Simulation summary

Crystal	Space group	System	Method	Result
ordered GaP0.5As0.25Sb0.25	P-42m	-	r2SCAN meta-GGA	bulk elastic modulus 73 GPa
W4Se3S3Te2	P1	-	SevenNet-0+D3(BJ) (machine-learned potential)	E_f -0.65 eV per atom
MgSiO3	Ibam	strained +3.38% in shear between [001] and [010]	r2SCAN meta-GGA	nearest-neighbor distance averaged over all atoms 1.682 Å; minimum first-shell distance around Si 1.614 Å; maximum first-shell bond length around silicon 1.636 Å
ordered Si0.5Ge0.5S2	P21	-	rVV10	volume per atom 23.9 Å^3/atom